DFT results

[DFT-r2SCAN] Ta4InC2As (space group #187): mean Bader basin volume (Ta) = 13.5 Å³, mean Bader basin volume (In) = 23.0 Å³, mean Bader basin volume (C) = 11.6 Å³, mean Bader basin volume (As) = 19.2 Å³
[DFT-r2SCAN] Ca2RhGa3 (space group #194) (remark: metallic, and in good metals electrons carry most of the heat): bulk over shear modulus = 1.52, longitudinal sound speed = 5.02 km/s, transverse sound speed = 2.98 km/s, mean sound speed = 3.30 km/s, Debye temperature = 368 K, minimum lattice thermal conductivity = 0.86 W/(m K)